First-principles data

Crystal  Space group  System  Theory  Remark  Result
orthorhombic ordered Sr₀.₅Ca₀.₅TiO₃  Cmcm, no. 63  (010) plane strained biaxially by -1.5%  rigid-ion Morse (force field)  -  volume 11.5 Å^3/atom
orthorhombic ordered Sn₀.₂₅Ge₀.₁₂₅Si₀.₆₂₅  Cmm2, no. 35  -  GFN1-xTB (tight binding)  -  θ_D from the mean sound velocity 328.4 K
BiSbSTe₂  -  sheet  PBE+SOC  doubtful  ionisation energy 5.83 eV
monoclinic BiSbSe₃  P2₁/m, no. 11  -  PBEsol0  -  calculated minimum direct band gap 0.911 eV
orthorhombic SiSe2  Ibam  -  HSE06@PBE  -  calculated minimum direct band gap 2.872 eV
trigonal WTeMoO₉  P3m1, no. 156  shear strain of +1.5% between the [0001] and [1-100] directions  DFT-PBEsol  -  electron effective mass 0.66 mₑ
PbSnS2  Cm  -4.5% biaxial strain in the (010) plane, other dimensions held  DFT-PBEsol  -  total energy per atom referenced to zero strain 49.55 meV/atom; direction-averaged in-plane stress σ_ip (positive for tension) -7.790 GPa
hexagonal GeZnSSe  P-6m2, no. 187  -  rev-vdW-DF2  -  volume 26.7 Å^3/atom
monoclinic ordered Al₀.₅Ga₁.₅O₃  Cm, no. 8  (010) plane strained biaxially by +1%  DFT-PBEsol  -  volume 10.4 Å^3/atom
orthorhombic Cu₂WS₂Se₂  Fmm2, no. 42  uniaxial strain ∥ [010]: -0.8%  r²SCAN+rVV10  -  calculated minimum direct band gap 1.493 eV
trigonal Zr₃CN₂  P-3m1, no. 164  -  LAK  -  calculated energy band gap 0.00 eV
orthorhombic HfZrNbN₃  Imm2, no. 44  in the unit cell of HfTiNbN₃  DFT-PBEsol  -  N(E) within ~0.2 eV of E_F 0.306 states/eV per atom